Calculated properties

Rh (space group Fm-3m), under a constant hydrostatic pressure of 4 GPa, in tension along [100], other stresses relaxed, stress and strain counted from the hydrostatic state; r2SCAN (remark: run without spin, though a magnetic state lies lower at the highest stress); lowest phonon frequency (over a small supercell's wavevectors without the translations, negative if imaginary, at 10% tensile strain) 1.65 THz
Sn-doped rutile TiO₂ (1 Sn replacing Ti in 16 formula units), stress-free, space group Fmmm, the ideal rutile cell's axes a ≤ b, single domain at 0 K and fixed strain; LDA (remark: the same calculation in r2SCAN+rVV10 missed its lab check; functionals disagree on whether it's polar; undoped rutile TiO2 comes out much too soft); permittivity between fields of ±1 MV/cm (along c) 249; polarization induced by 1 MV/cm (along c) 21.97 μC/cm²; energy density stored at 1 MV/cm (along c) 9.38 J/cm³
3C-SiC (space group F-43m), Ga on C's site; HSE06 (remark: not checked against measurements); zero phonon line (hole capture at charge -1) 1.65 eV; relaxation energy (hole capture at charge -1) 0.35 eV; mean phonon energy (hole capture at charge -1) 80 meV; lower bound on the Huang Rhys factor (hole capture at charge -1) 4.3; classical barrier to nonradiative capture (hole capture at charge -1) 1.21 eV; emission peak if radiative (hole capture at charge -1) 1.30 eV
periclase (magnesium oxide), Ag_Mg center, lowest-energy configuration for each charge state; r2SCAN (remark: not checked against measurements); relaxation volume (charge -1, Fermi level at the valence band top) 11.9 Å³; relaxation volume (charge -1, Fermi level at the conduction band bottom) 2.1 Å³; slope of the formation energy with tensile biaxial strain in the (001) plane (charge -1, Fermi level at the valence band top) -172 meV/%; slope of the formation energy with tensile strain under uniaxial stress along [110] (charge -1, Fermi level at the valence band top) -82 meV/%
bixbyite In2O3 (space group Ia-3), N on O's site, charge +3, 2 unpaired electrons, N relaxed off the site, no free-carrier scattering; r²SCAN + T-matrix and Boltzmann transport (remark: this method missed its lab check on dopants that give free carriers; the defect's scattering is probably a little low; leaves out scattering by the defect's spin or reorientation; rough, as an atom is too loosely held to be harmonic); threshold defect concentration (lowering the lattice thermal conductivity at 300 K by 10%) 1.2e+19 cm⁻³; threshold defect concentration (lowering the lattice thermal conductivity at 300 K by 50%) 2.1e+20 cm⁻³
gas-phase dissociative electron attachment e⁻ + SiMe3(NHtBu) → SiMe3⁻ + NHtBu; B2GP-PLYP-D3(BJ)//ωB97X-D3(BJ) (remark: not checked against measurements); thermochemical threshold energy at 0 K 3.57 eV
surface-hydroxylated (0001) α-Al₂O₃ (areal density of bridging OH = 15.3 nm⁻²), surface O atom (bonded to H and 2 Al, and to In of the adsorbate; donating 2 H bonds to O; 0.1 Å above the adsorbate-free surface's top heavy atom) beside intact adsorbed InMe3, at a coverage of 0.73/nm²; r²SCAN ΔSCF on r²SCAN+rVV10 geometries (remark: its lab check passed, but had no case like this); core-level O 1s binding energy (from the vacuum level of the adsorbate-free surface, calibrated to one measured line) 535.89 eV; core-level O 1s binding-energy shift (relative to the substrate's own line) 1.65 eV; initial-state part of the O 1s shift (relative to the substrate's own line) 1.35 eV; final-state (screening) part of the O 1s shift (relative to the substrate's own line) 0.30 eV
gas-phase ligand exchange Ti(N(CH3)2)4 + AlH3 → TiH(N(CH3)2)3 + AlH2(N(CH3)2); PBE0-D3(BJ)//ωB97X-D3(BJ) (remark: not checked against measurements); reaction enthalpy at 298 K -0.2 kJ/mol
aqueous Ge-O scission with H₃PO₄ as the etching species (Ge(OH)₂F-OGe(OH)₃ cluster for GeO₂), 3 extra explicit H2O, [etchant] = 1 M, associative pathway; PBE0-D3(BJ)/SMD//B3LYP-D4 (remark: this method missed its lab check); Gibbs energy of the product complex relative to the separated reactants (25 °C) 10.5 kJ/mol
Si(OH)₃-NH₂ + H2O reaction in aqueous solution (Si–N cleavage, silicon nitride cluster model), no further explicit waters, etchant at 1 mol/L, associative path; ωB97M-V/C-PCM//B3LYP-D4 (remark: this method missed its lab check; the change with temperature is unreliable; ωB97M-V's Si-N barriers are far below those from measured etch rates); log10 of the Eyring rate per bond in s⁻¹ (80 °C, in pure water) -2.4; log10 of the Eyring rate per bond in s⁻¹ (160 °C, in pure water) -0.4
rutile germania (space group P4₂/mnm), V_Ge center, charge -2, spin 1, about Ci symmetry, nucleus: O with 2 Ge at 1.90 Å, with the most spin, mean of 2 alike; HSE06; principal ¹⁷O hyperfine value (smallest in size) 37.4 MHz; principal ¹⁷O hyperfine value (middle in size) 39.3 MHz; principal ¹⁷O hyperfine value (largest in size) -161 MHz; core-polarization part of the isotropic ¹⁷O hyperfine coupling 56.4 MHz
adsorbed CH₃C on Co(0001); r²SCAN+rVV10//rev-vdW-DF2 (remark: the same calculation in rev-vdW-DF2 missed its lab check); formation energy (against CH4(g) and H2(g)) 1.84 eV